AuAsSe (space group Pca21, orthorhombic), free carriers (electrons); r2SCAN + SOC (remark: The undoped crystal's own electrons and holes change the coefficient by 10 μV/K or more up to 10¹⁸ per cm³ at 600 K and up to 10¹⁹ at 900 K, and the second set's often at heavier doping and lower temperature too. Those values hang on the gap, and on giving electrons and holes the same relaxation time. r2SCAN usually makes a gap too narrow. HSE06 gives these bands a gap of 0.71 eV); thermopower S with 1e+18 carriers/cm³ at 900 K: -54 μV K⁻¹; thermopower S with 1e+19 carriers/cm³ at 900 K: -199 μV K⁻¹; thermopower S with 1e+20 carriers/cm³ at 900 K: -198 μV K⁻¹; thermopower S with 1e+21 carriers/cm³ at 900 K: -91 μV K⁻¹
SrMo2O4(AsO4)2 (space group P21/c), holes; r2SCAN + SOC (remark: The holes are so heavy that they may hop rather than move in bands, which the calculation assumes); thermopower S with 1e+18 carriers/cm³ at 900 K: 836 μV K⁻¹; thermopower S with 1e+19 carriers/cm³ at 900 K: 637 μV K⁻¹; thermopower S with 1e+20 carriers/cm³ at 900 K: 439 μV K⁻¹; thermopower S with 1e+21 carriers/cm³ at 900 K: 241 μV K⁻¹
silver diphosphide (space group P21/c, monoclinic), p-type carriers; HSE06 + SOC; thermopower S with 1e+18 carriers/cm³ at 900 K: 600 μV K⁻¹; thermopower S with 1e+19 carriers/cm³ at 900 K: 405 μV K⁻¹; thermopower S with 1e+20 carriers/cm³ at 900 K: 230 μV K⁻¹; thermopower S with 1e+21 carriers/cm³ at 900 K: 105 μV K⁻¹
zinc blende ZnPo, free carriers (electrons); HSE06 + SOC; thermopower S with 1e+18 carriers/cm³ at 900 K: -66 μV K⁻¹; thermopower S with 1e+19 carriers/cm³ at 900 K: -90 μV K⁻¹
Ag(XeF2)2(PF6) (space group I4/mcm, tetragonal), free carriers (electrons); r2SCAN + SOC; thermopower S with 1e+18 carriers/cm³ at 900 K: -746 μV K⁻¹; thermopower S with 1e+19 carriers/cm³ at 900 K: -548 μV K⁻¹; thermopower S with 1e+20 carriers/cm³ at 900 K: -352 μV K⁻¹; thermopower S with 1e+21 carriers/cm³ at 900 K: -162 μV K⁻¹
half-Heusler LaPdBi, p-type carriers; r2SCAN + SOC (remark: The undoped crystal's own electrons and holes change the coefficient by 10 μV/K or more up to 10¹⁸ per cm³ at 300 K, up to 10¹⁹ at 600 K and up to 10²⁰ at 900 K, and the second set's often at heavier doping and lower temperature too. Those values, of which some even have their sign reversed, hang on the gap, and on giving electrons and holes the same relaxation time. HSE06 gives these bands a gap of 0.24 eV); thermopower S with 1e+18 carriers/cm³ at 900 K: -7 μV K⁻¹; thermopower S with 1e+19 carriers/cm³ at 900 K: 17 μV K⁻¹; thermopower S with 1e+20 carriers/cm³ at 900 K: 117 μV K⁻¹
CdZnTeSe (space group R3m), electrons; r2SCAN + SOC; thermopower S with 1e+18 carriers/cm³ at 900 K: -366 μV K⁻¹; thermopower S with 1e+19 carriers/cm³ at 900 K: -184 μV K⁻¹; thermopower S with 1e+20 carriers/cm³ at 900 K: -66 μV K⁻¹
Ba3SrSi2O8 (space group P-3m1, trigonal), p-type carriers; r2SCAN + SOC; thermopower S with 1e+18 carriers/cm³ at 900 K: 848 μV K⁻¹; thermopower S with 1e+19 carriers/cm³ at 900 K: 650 μV K⁻¹; thermopower S with 1e+20 carriers/cm³ at 900 K: 451 μV K⁻¹; thermopower S with 1e+21 carriers/cm³ at 900 K: 253 μV K⁻¹
lithium zinc nitride (space group F-43m, cubic), free carriers (electrons); r2SCAN + SOC; thermopower S with 1e+18 carriers/cm³ at 900 K: -399 μV K⁻¹; thermopower S with 1e+19 carriers/cm³ at 900 K: -214 μV K⁻¹; thermopower S with 1e+20 carriers/cm³ at 900 K: -80 μV K⁻¹
BaVO2(PO4) (space group P21/c, monoclinic), free carriers (electrons); HSE06 + SOC (remark: The electrons are so heavy that they may hop rather than move in bands, which the calculation assumes); thermopower S with 1e+18 carriers/cm³ at 900 K: -781 μV K⁻¹; thermopower S with 1e+19 carriers/cm³ at 900 K: -582 μV K⁻¹; thermopower S with 1e+20 carriers/cm³ at 900 K: -383 μV K⁻¹; thermopower S with 1e+21 carriers/cm³ at 900 K: -180 μV K⁻¹
CaIr2B2 (space group Fddd), holes; r2SCAN + SOC (remark: The undoped crystal's own electrons and holes change the coefficient by 10 μV/K or more up to 10²¹ per cm³ at 300 K, up to 10²¹ at 600 K and up to 10²¹ at 900 K, and the second set's often at heavier doping and lower temperature too. Those values hang on the overlap, and on giving electrons and holes the same relaxation time. r2SCAN can close a real gap. HSE06 gives these bands no gap); thermopower S with 1e+18 carriers/cm³ at 900 K: 30 μV K⁻¹; thermopower S with 1e+19 carriers/cm³ at 900 K: 30 μV K⁻¹; thermopower S with 1e+20 carriers/cm³ at 900 K: 31 μV K⁻¹; thermopower S with 1e+21 carriers/cm³ at 900 K: 37 μV K⁻¹
cesium hydroselenate (space group P21/c, monoclinic), p-type carriers; HSE06 + SOC (remark: The holes are so heavy that they may hop rather than move in bands, which the calculation assumes); thermopower S with 1e+18 carriers/cm³ at 900 K: 851 μV K⁻¹; thermopower S with 1e+19 carriers/cm³ at 900 K: 652 μV K⁻¹; thermopower S with 1e+20 carriers/cm³ at 900 K: 454 μV K⁻¹; thermopower S with 1e+21 carriers/cm³ at 900 K: 254 μV K⁻¹
Na2B2O4(OH)4·6H2O (space group P-1, triclinic), p-type carriers; r2SCAN + SOC (remark: The holes are so heavy that they may hop rather than move in bands, which the calculation assumes); thermopower S with 1e+18 carriers/cm³ at 900 K: 781 μV K⁻¹; thermopower S with 1e+19 carriers/cm³ at 900 K: 582 μV K⁻¹; thermopower S with 1e+20 carriers/cm³ at 900 K: 383 μV K⁻¹; thermopower S with 1e+21 carriers/cm³ at 900 K: 177 μV K⁻¹
ordered MgTe0.25Se0.75 (space group R3m, rhombohedral), p-type carriers; HSE06 + SOC; thermopower S with 1e+18 carriers/cm³ at 900 K: 548 μV K⁻¹; thermopower S with 1e+19 carriers/cm³ at 900 K: 350 μV K⁻¹; thermopower S with 1e+20 carriers/cm³ at 900 K: 158 μV K⁻¹; thermopower S with 1e+21 carriers/cm³ at 900 K: 65 μV K⁻¹
SrLaAgTe2S (space group Cmcm), holes; r2SCAN + SOC; thermopower S with 1e+18 carriers/cm³ at 900 K: 635 μV K⁻¹; thermopower S with 1e+19 carriers/cm³ at 900 K: 445 μV K⁻¹; thermopower S with 1e+20 carriers/cm³ at 900 K: 257 μV K⁻¹; thermopower S with 1e+21 carriers/cm³ at 900 K: 107 μV K⁻¹
strontium phosphinate (space group C2/c, monoclinic), p-type carriers; HSE06 + SOC; thermopower S with 1e+18 carriers/cm³ at 900 K: 816 μV K⁻¹; thermopower S with 1e+19 carriers/cm³ at 900 K: 618 μV K⁻¹; thermopower S with 1e+20 carriers/cm³ at 900 K: 419 μV K⁻¹; thermopower S with 1e+21 carriers/cm³ at 900 K: 222 μV K⁻¹
sulvanite Cu3NbS4 (space group P-43m), electrons; r2SCAN + SOC; thermopower S with 1e+18 carriers/cm³ at 900 K: -754 μV K⁻¹; thermopower S with 1e+19 carriers/cm³ at 900 K: -556 μV K⁻¹; thermopower S with 1e+20 carriers/cm³ at 900 K: -359 μV K⁻¹; thermopower S with 1e+21 carriers/cm³ at 900 K: -168 μV K⁻¹
NbO2 (space group P21/c), electrons; HSE06 + SOC; thermopower S with 1e+18 carriers/cm³ at 900 K: -455 μV K⁻¹; thermopower S with 1e+19 carriers/cm³ at 900 K: -531 μV K⁻¹; thermopower S with 1e+20 carriers/cm³ at 900 K: -355 μV K⁻¹; thermopower S with 1e+21 carriers/cm³ at 900 K: -156 μV K⁻¹
CuTaO3 (space group C2/m), holes; HSE06 + SOC (remark: The holes are so heavy that they may hop rather than move in bands, which the calculation assumes); thermopower S with 1e+18 carriers/cm³ at 900 K: 839 μV K⁻¹; thermopower S with 1e+19 carriers/cm³ at 900 K: 641 μV K⁻¹; thermopower S with 1e+20 carriers/cm³ at 900 K: 442 μV K⁻¹; thermopower S with 1e+21 carriers/cm³ at 900 K: 244 μV K⁻¹
Ba(N3)Cl (space group P21/m, monoclinic), p-type carriers; r2SCAN + SOC (remark: The holes are so heavy that they may hop rather than move in bands, which the calculation assumes); thermopower S with 1e+18 carriers/cm³ at 900 K: 858 μV K⁻¹; thermopower S with 1e+19 carriers/cm³ at 900 K: 659 μV K⁻¹; thermopower S with 1e+20 carriers/cm³ at 900 K: 461 μV K⁻¹; thermopower S with 1e+21 carriers/cm³ at 900 K: 261 μV K⁻¹
ZnAu2O4 (space group I41/a, tetragonal), free carriers (electrons); r2SCAN + SOC (remark: The undoped crystal's own electrons and holes change the coefficient by 10 μV/K or more up to 10¹⁸ per cm³ at 900 K, and the second set's often at heavier doping and lower temperature too. Those values hang on the gap, and on giving electrons and holes the same relaxation time. r2SCAN usually makes a gap too narrow. HSE06 gives these bands a gap of 2.74 eV); thermopower S with 1e+18 carriers/cm³ at 900 K: -802 μV K⁻¹; thermopower S with 1e+19 carriers/cm³ at 900 K: -621 μV K⁻¹; thermopower S with 1e+20 carriers/cm³ at 900 K: -423 μV K⁻¹; thermopower S with 1e+21 carriers/cm³ at 900 K: -225 μV K⁻¹
ordered W0.5Mo0.5O3 (space group R3m, rhombohedral), free carriers (electrons); HSE06 + SOC; thermopower S with 1e+18 carriers/cm³ at 900 K: -760 μV K⁻¹; thermopower S with 1e+19 carriers/cm³ at 900 K: -562 μV K⁻¹; thermopower S with 1e+20 carriers/cm³ at 900 K: -365 μV K⁻¹; thermopower S with 1e+21 carriers/cm³ at 900 K: -188 μV K⁻¹
CdAlSbTe (space group R3m), holes; HSE06 + SOC; thermopower S with 1e+18 carriers/cm³ at 900 K: 586 μV K⁻¹; thermopower S with 1e+19 carriers/cm³ at 900 K: 391 μV K⁻¹; thermopower S with 1e+20 carriers/cm³ at 900 K: 214 μV K⁻¹; thermopower S with 1e+21 carriers/cm³ at 900 K: 83 μV K⁻¹
C20H12FeN8Pd (space group P-1), electrons; HSE06 + SOC (remark: The electrons are so heavy that they may hop rather than move in bands, which the calculation assumes); thermopower S with 1e+18 carriers/cm³ at 900 K: -741 μV K⁻¹; thermopower S with 1e+19 carriers/cm³ at 900 K: -543 μV K⁻¹; thermopower S with 1e+20 carriers/cm³ at 900 K: -343 μV K⁻¹; thermopower S with 1e+21 carriers/cm³ at 900 K: -131 μV K⁻¹
Sn3S4 (space group C2/m, monoclinic), free carriers (electrons); r2SCAN + SOC (remark: The undoped crystal's own electrons and holes change the coefficient by 10 μV/K or more up to 10¹⁸ per cm³ at 600 K and up to 10¹⁹ at 900 K, and the second set's often at heavier doping and lower temperature too. Those values hang on the gap, and on giving electrons and holes the same relaxation time. r2SCAN usually makes a gap too narrow. HSE06 gives these bands a gap of 0.73 eV); thermopower S with 1e+18 carriers/cm³ at 900 K: -186 μV K⁻¹; thermopower S with 1e+19 carriers/cm³ at 900 K: -325 μV K⁻¹; thermopower S with 1e+20 carriers/cm³ at 900 K: -216 μV K⁻¹; thermopower S with 1e+21 carriers/cm³ at 900 K: -123 μV K⁻¹
molybdenum dioxydifluoride (space group Pmc21, orthorhombic), free carriers (electrons); r2SCAN + SOC; thermopower S with 1e+18 carriers/cm³ at 900 K: -709 μV K⁻¹; thermopower S with 1e+19 carriers/cm³ at 900 K: -511 μV K⁻¹; thermopower S with 1e+20 carriers/cm³ at 900 K: -312 μV K⁻¹; thermopower S with 1e+21 carriers/cm³ at 900 K: -114 μV K⁻¹
Al2Ge2O7 (space group P21/c), electrons; r2SCAN + SOC; thermopower S with 1e+18 carriers/cm³ at 900 K: -519 μV K⁻¹; thermopower S with 1e+19 carriers/cm³ at 900 K: -323 μV K⁻¹; thermopower S with 1e+20 carriers/cm³ at 900 K: -144 μV K⁻¹
Ge3Te2Se (space group P-3m1), holes; HSE06 + SOC; thermopower S with 1e+18 carriers/cm³ at 900 K: 125 μV K⁻¹; thermopower S with 1e+19 carriers/cm³ at 900 K: 244 μV K⁻¹; thermopower S with 1e+20 carriers/cm³ at 900 K: 204 μV K⁻¹; thermopower S with 1e+21 carriers/cm³ at 900 K: 96 μV K⁻¹
lunar caustic (space group R3c, rhombohedral), free carriers (electrons); HSE06 + SOC; thermopower S with 1e+18 carriers/cm³ at 900 K: -710 μV K⁻¹; thermopower S with 1e+19 carriers/cm³ at 900 K: -512 μV K⁻¹; thermopower S with 1e+20 carriers/cm³ at 900 K: -316 μV K⁻¹; thermopower S with 1e+21 carriers/cm³ at 900 K: -136 μV K⁻¹
Lu3TlC (space group Pm-3m, cubic), free carriers (electrons); HSE06 + SOC; thermopower S with 1e+18 carriers/cm³ at 900 K: -40 μV K⁻¹; thermopower S with 1e+19 carriers/cm³ at 900 K: -43 μV K⁻¹; thermopower S with 1e+20 carriers/cm³ at 900 K: -66 μV K⁻¹; thermopower S with 1e+21 carriers/cm³ at 900 K: -67 μV K⁻¹
2H-silver indium oxide (space group P63/mmc, hexagonal), free carriers (electrons); HSE06 + SOC; thermopower S with 1e+18 carriers/cm³ at 900 K: -497 μV K⁻¹; thermopower S with 1e+19 carriers/cm³ at 900 K: -302 μV K⁻¹; thermopower S with 1e+20 carriers/cm³ at 900 K: -130 μV K⁻¹
AgZnInF6 (space group P-31c, trigonal), free carriers (electrons); r2SCAN + SOC; thermopower S with 1e+18 carriers/cm³ at 900 K: -547 μV K⁻¹; thermopower S with 1e+19 carriers/cm³ at 900 K: -350 μV K⁻¹; thermopower S with 1e+20 carriers/cm³ at 900 K: -168 μV K⁻¹